Computed values

Compound  Space group  Case  Theory  Remark  Result
Ge₂SiO₆  P4₂/mnm, no. 136  -  HSE06  -  Young's modulus in HSE06 427 GPa; shear modulus 172.4 GPa; bulk modulus in HSE06 273 GPa
Y₂TiAl  P3, no. 143  -  r2SCAN  -  density 4.32 g/cm³; energy above competing phases 70 meV/atom; cohesive energy 4.33 eV/atom; states at Fermi level 0.95 per eV per atom
Sr₃NiPt₅  P-3m1, no. 164  -  r2SCAN  -  volume 19 Å³/atom
Zr₃In₂B₄  P-3m1, no. 164  -  r2SCAN  -  density 6.92 g/cm³; cohesive energy 5.93 eV/atom; states at Fermi level 0.526 per eV per atom
Hf₃Ti₂Co₂Pd₁₃  P4/mmm, no. 123  -  r2SCAN  the magnetic order is undecided  largest atomic moment 1.37 μB
pyrite-type PtP2  Pa-3  reaction: uptake_O2  the RPA on a reaction (on r2SCAN's orbitals)  -  energy given off on taking up O2 by the RPA 4.97 eV per molecule
Mg₂Ru₂O₇  I4₁22, no. 98  -  HSE06  -  calculated band gap 1.6 eV
NiPo (nickel polonide)  P4/nmm, no. 129  -  r2SCAN+rVV10  with spin-orbit coupling  energy above competing phases 136 meV/atom